DFT results

adsorbed cyclo-C(CHCH3)CHCHCHCH on the (111) surface of nickel; rev-vdW-DF2; change in zero-point energy upon adsorption: -0.02 eV; adsorbate net charge from Bader charge analysis: -0.34 e; Δφ on adsorption at 0.85 nm² per adsorbate: -1.24 eV; harmonic ν_max of the adsorbate: 3090 cm-1
CH3CH(CH3)CH3 adsorbed on Al/Ir-terminated IrAl(110); rev-vdW-DF2; change in zero-point energy upon adsorption: -0.03 eV; adsorbate net charge from Bader charge analysis: -0.01 e; Δφ on adsorption at 1.02 nm² per adsorbate: -0.44 eV; harmonic ν_max of the adsorbate: 2989 cm-1
Al(CH3)I2 adsorbate on Mo(111); rev-vdW-DF2; change in zero-point energy upon adsorption: -0.01 eV; adsorbate net charge from Bader charge analysis: -0.39 e; Δφ on adsorption at 1.2 nm² per adsorbate: 0.09 eV; harmonic ν_max of the adsorbate: 2978 cm-1
SiF2 adsorbate on W(110); rev-vdW-DF2; change in zero-point energy upon adsorption: 0.04 eV; adsorbate net charge from Bader charge analysis: -0.43 e; Δφ on adsorption at 1.14 nm² per adsorbate: 0.41 eV; harmonic ν_max of the adsorbate: 842 cm-1
atomic Br adsorbed on Si-terminated tetragonal WSi2(112); rev-vdW-DF2; change in zero-point energy upon adsorption: 0.02 eV; adsorbate net charge from Bader charge analysis: -0.64 e; Δφ on adsorption at 1.24 nm² per adsorbate: 0.23 eV; harmonic ν_max of the adsorbate: 188 cm-1
EtCpH adsorbed on Ni/Si-terminated NiSi(010) (axes b < a < c), EtCpH: 1-ethylcyclopentadiene; rev-vdW-DF2; change in zero-point energy upon adsorption: 0.04 eV; adsorbate net charge from Bader charge analysis: -1.24 e; Δφ on adsorption at 1.16 nm² per adsorbate: -0.76 eV; harmonic ν_max of the adsorbate: 3053 cm-1
RhCp(CO)2 adsorbed on Al/Rh-terminated RhAl(110); rev-vdW-DF2; change in zero-point energy upon adsorption: -0.01 eV; adsorbate net charge from Bader charge analysis: -0.61 e; Δφ on adsorption at 1.77 nm² per adsorbate: -0.39 eV; harmonic ν_max of the adsorbate: 3161 cm-1
AlHF2 adsorbate on RuAl(100), Al-terminated; rev-vdW-DF2; change in zero-point energy upon adsorption: 0.03 eV; adsorbate net charge from Bader charge analysis: -0.45 e; Δφ on adsorption at 1.07 nm² per adsorbate: 0.57 eV; harmonic ν_max of the adsorbate: 1839 cm-1
Ta((CH3)3CN)(N(CH3)2)3 adsorbed on Si-terminated TaSi2(10-12); rev-vdW-DF2; change in zero-point energy upon adsorption: 0.15 eV; adsorbate net charge from Bader charge analysis: -0.48 e; Δφ on adsorption at 2.04 nm² per adsorbate: -1.17 eV; harmonic ν_max of the adsorbate: 3103 cm-1
adsorbed cyclo-C(CH2)CHCHCHCH on the (211) surface of iridium; rev-vdW-DF2; change in zero-point energy upon adsorption: 0.04 eV; adsorbate net charge from Bader charge analysis: -0.10 e; Δφ on adsorption at 1.09 nm² per adsorbate: -0.95 eV; harmonic ν_max of the adsorbate: 3119 cm-1
MoF3 adsorbed on Si-terminated Mo5Si3(110); rev-vdW-DF2; change in zero-point energy upon adsorption: 0.05 eV; adsorbate net charge from Bader charge analysis: -0.72 e; Δφ on adsorption at 1.01 nm² per adsorbate: 0.68 eV; harmonic ν_max of the adsorbate: 626 cm-1
O2* on ScSi(010) (Sc/Si termination, cell with c < a < b); rev-vdW-DF2 (remark: the program warned about an electronic state); change in zero-point energy upon adsorption: 0.04 eV; adsorbate net charge from Bader charge analysis: -1.25 e; Δφ on adsorption at 1.16 nm² per adsorbate: 0.76 eV; harmonic ν_max of the adsorbate: 899 cm-1
MoO2I on Si-terminated tetragonal MoSi2(112); rev-vdW-DF2 (remark: the surface itself rearranges); change in zero-point energy upon adsorption: 0.04 eV; adsorbate net charge from Bader charge analysis: -1.75 e; Δφ on adsorption at 1.24 nm² per adsorbate: 0.56 eV; harmonic ν_max of the adsorbate: 603 cm-1
SiCl2I2(ads) on PtSi(011) (b < a < c setting) with outermost Si layer; rev-vdW-DF2 (remark: a pose with a barely broken bond is lower; some starts fell apart, so it may be short-lived); change in zero-point energy upon adsorption: 0.01 eV; adsorbate net charge from Bader charge analysis: -0.01 e; Δφ on adsorption at 1.58 nm² per adsorbate: -0.06 eV; harmonic ν_max of the adsorbate: 559 cm-1
CH2NH adsorbate on Ru(10-11); rev-vdW-DF2; change in zero-point energy upon adsorption: 0.01 eV; adsorbate net charge from Bader charge analysis: -0.54 e; Δφ on adsorption at 0.93 nm² per adsorbate: -0.64 eV; harmonic ν_max of the adsorbate: 3349 cm-1
CH3CH(CH3)NCHCH3 on the Al-terminated (001) surface of θ-phase CuAl2; rev-vdW-DF2; change in zero-point energy upon adsorption: 0.03 eV; adsorbate net charge from Bader charge analysis: -1.63 e; Δφ on adsorption at 1.46 nm² per adsorbate: -0.38 eV; harmonic ν_max of the adsorbate: 3039 cm-1
Al(CH3)2Cp adsorbed on Al/Sc-terminated Al3Sc(111); rev-vdW-DF2; change in zero-point energy upon adsorption: -0.02 eV; adsorbate net charge from Bader charge analysis: -0.57 e; Δφ on adsorption at 1.16 nm² per adsorbate: -0.30 eV; harmonic ν_max of the adsorbate: 3131 cm-1
Al(N(CH3)2)(CH3)2 adsorbed on Al-terminated Al3Ta(110); rev-vdW-DF2 (remark: some starts fell apart, so it may be short-lived); change in zero-point energy upon adsorption: 0.05 eV; adsorbate net charge from Bader charge analysis: -0.79 e; Δφ on adsorption at 1.4 nm² per adsorbate: -0.34 eV; harmonic ν_max of the adsorbate: 3005 cm-1
TiI4 adsorbed on Si-terminated C49-TiSi2(021) (axes a < c < b); rev-vdW-DF2 (remark: the surface itself rearranges); change in zero-point energy upon adsorption: 0.01 eV; adsorbate net charge from Bader charge analysis: -0.54 e; Δφ on adsorption at 1.36 nm² per adsorbate: 0.01 eV; harmonic ν_max of the adsorbate: 243 cm-1
SiCl2I2 adsorbate on the Co/Si-terminated CoSi(100) facet; rev-vdW-DF2 (remark: an adsorbed state has a lower form, perhaps behind a barrier); change in zero-point energy upon adsorption: 0.01 eV; adsorbate net charge from Bader charge analysis: 0.08 e; Δφ on adsorption at 1.17 nm² per adsorbate: -0.50 eV; harmonic ν_max of the adsorbate: 563 cm-1
PH3 adsorbed on Rh(211); rev-vdW-DF2; change in zero-point energy upon adsorption: 0.09 eV; adsorbate net charge from Bader charge analysis: 0.24 e; Δφ on adsorption at 1.07 nm² per adsorbate: -0.50 eV; harmonic ν_max of the adsorbate: 2336 cm-1
CH2NH adsorbate on Mo3Si(110), Si-terminated; rev-vdW-DF2; change in zero-point energy upon adsorption: 0.09 eV; adsorbate net charge from Bader charge analysis: -0.83 e; Δφ on adsorption at 1.35 nm² per adsorbate: -0.22 eV; harmonic ν_max of the adsorbate: 3319 cm-1
cyclo[CH2CH2CH2CHCH] adsorbed on Al-terminated γ-TiAl(110); rev-vdW-DF2; change in zero-point energy upon adsorption: 0.01 eV; adsorbate net charge from Bader charge analysis: -0.08 e; Δφ on adsorption at 1.37 nm² per adsorbate: -0.46 eV; harmonic ν_max of the adsorbate: 3093 cm-1
Co(tmeda)Cl2 adsorbed on Si-terminated CoSi2(111), tmeda: tetramethylethylenediamine; rev-vdW-DF2 (remark: some starts fell apart, so it may be short-lived); change in zero-point energy upon adsorption: -0.03 eV; adsorbate net charge from Bader charge analysis: -0.64 e; Δφ on adsorption at 1.49 nm² per adsorbate: -0.87 eV; harmonic ν_max of the adsorbate: 3062 cm-1
CO bound to the (001) face of β-Mo2N terminated by both molybdenum and nitrogen; rev-vdW-DF2; change in zero-point energy upon adsorption: 0.04 eV; adsorbate net charge from Bader charge analysis: -1.09 e; Δφ on adsorption at 1.08 nm² per adsorbate: 0.35 eV; harmonic ν_max of the adsorbate: 1281 cm-1
Al(CH3CH(CH2)CH3)3 adsorbed on Al-terminated Al3Ti(110); rev-vdW-DF2; change in zero-point energy upon adsorption: 0.02 eV; adsorbate net charge from Bader charge analysis: -0.47 e; Δφ on adsorption at 1.87 nm² per adsorbate: -0.21 eV; harmonic ν_max of the adsorbate: 3003 cm-1
Hdmap adsorbed on Al/Ni-terminated NiAl(110), Hdmap: 1-dimethylamino-2-propanol; rev-vdW-DF2; change in zero-point energy upon adsorption: 0.02 eV; adsorbate net charge from Bader charge analysis: -0.13 e; Δφ on adsorption at 0.94 nm² per adsorbate: -1.56 eV; harmonic ν_max of the adsorbate: 3021 cm-1
SiClF3 adsorbate on NiSi2(111), Si-terminated; rev-vdW-DF2; change in zero-point energy upon adsorption: 0.02 eV; adsorbate net charge from Bader charge analysis: -0.05 e; Δφ on adsorption at 1.15 nm² per adsorbate: 0.01 eV; harmonic ν_max of the adsorbate: 962 cm-1
CH3CH2CH2CH3 adsorbate on the N/Ti-terminated TiN(100) facet; rev-vdW-DF2; change in zero-point energy upon adsorption: 0 eV; adsorbate net charge from Bader charge analysis: -0.06 e; Δφ on adsorption at 1.07 nm² per adsorbate: -0.25 eV; harmonic ν_max of the adsorbate: 3007 cm-1
CH3CHCH2 adsorbed on Co(0001); rev-vdW-DF2; change in zero-point energy upon adsorption: -0.01 eV; adsorbate net charge from Bader charge analysis: -0.31 e; Δφ on adsorption at 0.85 nm² per adsorbate: -0.78 eV; harmonic ν_max of the adsorbate: 2998 cm-1
AlH(CH3)Cl adsorbate on the Al/Co-terminated CoAl(110) facet; rev-vdW-DF2 (remark: some starts fell apart, so it may be short-lived); change in zero-point energy upon adsorption: 0.02 eV; adsorbate net charge from Bader charge analysis: 0.08 e; Δφ on adsorption at 0.91 nm² per adsorbate: 0.10 eV; harmonic ν_max of the adsorbate: 3008 cm-1
adsorbed cyclic CH(SiCl3)CHCHCHCH on the Si-terminated RhSi(011) surface (MnP structure type, lattice parameters b < a < c); rev-vdW-DF2; change in zero-point energy upon adsorption: 0.03 eV; adsorbate net charge from Bader charge analysis: -1.18 e; Δφ on adsorption at 1.58 nm² per adsorbate: 0.14 eV; harmonic ν_max of the adsorbate: 3105 cm-1